Formula  Symmetry  Case  Theory  Remark  Result
As2O6S  P2_12_12  Cu_{i}  r²SCAN+rVV10 with HSE06 band edges  -  E_ZPL (hole capture, initial charge 0) 3.21 eV; lattice reorganization energy λ (h⁺ capture, initial q = 0) 1.42 eV; average phonon energy for hole capture in charge state 0 53 meV; classical NMP hole-capture barrier (initial charge state 0) 0.56 eV; emission peak energy for radiative hole capture in charge state 0 1.78 eV; luminescence band width at 300 K for capture of a hole by the defect with charge 0 0.74 eV
GaSb  -  F hopping between interstitial positions, q = -1  hybrid DFT (HSE06)  not checked against measurements  E_mig for diffusion in three dimensions 0.67 eV